Calculated properties

We ran LDA on PbGaPt₂Mg₄ [P6̄m2] and found that its reflectivity at 589 nm is 56.60 %, its 589 nm refractive index is 3.021, its extinction coefficient κ (λ = 589 nm) is 3.417, its 193 nm refractive index is 1.188 and its extinction coefficient κ (λ = 193 nm) is 2.062. When RuPrNaH₆ [P4₂/mmc] is calculated with PBEsol, the reflectivity at 589 nm is 19.56 %, the 589 nm refractive index is 2.553, the extinction coefficient κ (λ = 589 nm) is 0.266, the 193 nm refractive index is 1.921 and the extinction coefficient κ (λ = 193 nm) is 1.155. We ran PBEsol on CaMn7O12 [Im-3] (remark: not the ground state) and found that its reflectivity at 589 nm is 21.44 %, its 589 nm refractive index is 2.575, its extinction coefficient κ (λ = 589 nm) is 0.575, its 193 nm refractive index is 1.865 and its extinction coefficient κ (λ = 193 nm) is 1.294. We ran LAK on Sr2Pt4Si3 [I-4m2] (-3% biaxial strain in the (100) plane) (remark: doubtful: the k-mesh, or the interpolation on it, may be too coarse) and found that its reflectivity at 589 nm is 47.06 %, its 589 nm refractive index is 2.256 and its extinction coefficient κ (λ = 589 nm) is 2.539. When In2GaAs3 [C2/m] is calculated with PBEsol, the reflectivity at 589 nm is 62.10 %, the 589 nm refractive index is 4.368, the extinction coefficient κ (λ = 589 nm) is 4.158, the 193 nm refractive index is 0.927 and the extinction coefficient κ (λ = 193 nm) is 2.171. We ran r²SCAN on L12 Ni₃Pt [Pm3̄m] and found that its reflectivity at 589 nm is 69.36 %, its 589 nm refractive index is 2.507, its extinction coefficient κ (λ = 589 nm) is 4.520, its 193 nm refractive index is 1.332 and its extinction coefficient κ (λ = 193 nm) is 1.661. When Pd3Pb [Pm-3m] is calculated with WC, the reflectivity at 589 nm is 70.74 %, the 589 nm refractive index is 3.013, the extinction coefficient κ (λ = 589 nm) is 5.008, the 193 nm refractive index is 1.129 and the extinction coefficient κ (λ = 193 nm) is 1.852. When ordered Zr₀.₈Ti₀.₂Zn [P4/mmm] is calculated with r²SCAN, the reflectivity at 589 nm is 56.53 %, the 589 nm refractive index is 3.659, the extinction coefficient κ (λ = 589 nm) is 3.459, the 193 nm refractive index is 1.934 and the extinction coefficient κ (λ = 193 nm) is 1.786. We ran r²SCAN on tetragonal WO₃ [P4/ncc] (remark: doubtful) and found that its reflectivity at 589 nm is 25.40 % and its extinction coefficient κ (λ = 589 nm) is 0.144. When BaLi₂SiO₄ [I4̄2m] ((100)-plane biaxial strain: -1%) is calculated with G0W0+BSE, the reflectivity at 589 nm is 8.116 % and the 589 nm refractive index is 1.797. When V5Ru4Co [P4/mmm] is calculated with r²SCAN, the reflectivity at 589 nm is 57.77 %, the 589 nm refractive index is 4.558, the extinction coefficient κ (λ = 589 nm) is 3.505, the 193 nm refractive index is 0.821 and the extinction coefficient κ (λ = 193 nm) is 2.767. When chalcopyrite AgInSe2 [I-42d] is calculated with PBEsol, the reflectivity at 589 nm is 32.31 %, the 589 nm refractive index is 3.022, the extinction coefficient κ (λ = 589 nm) is 1.297, the 193 nm refractive index is 1.674 and the extinction coefficient κ (λ = 193 nm) is 1.952. Experiment gives it a refractive index of 2.62 (chalcopyrite, at 10600 nm). When Cr2FePtNi2 [P4mm] is calculated with PBEsol, the reflectivity at 589 nm is 70.55 %, the 589 nm refractive index is 3.274, the extinction coefficient κ (λ = 589 nm) is 5.119, the 193 nm refractive index is 1.099 and the extinction coefficient κ (λ = 193 nm) is 2.023. We ran OFR2 on AuZn5 [F-43m] and found that its reflectivity at 589 nm is 77.03 %, its 589 nm refractive index is 3.020, its 193 nm refractive index is 0.641 and its extinction coefficient κ (λ = 193 nm) is 1.834. When ZnLi₈ [I4/mmm] is calculated with r²SCAN, the reflectivity at 589 nm is 90.89 %, the 589 nm refractive index is 0.282, the extinction coefficient κ (λ = 589 nm) is 3.276, the 193 nm refractive index is 0.426 and the extinction coefficient κ (λ = 193 nm) is 0.965. We ran MS-PBEl on TiS2 [P63/mmc] and found that its reflectivity at 589 nm is 27.82 %, its 589 nm refractive index is 2.858, its extinction coefficient κ (λ = 589 nm) is 0.977, its 193 nm refractive index is 1.257 and its extinction coefficient κ (λ = 193 nm) is 1.859. In the lab, TiS2 (P-3m1) shows a refractive index of 3.7.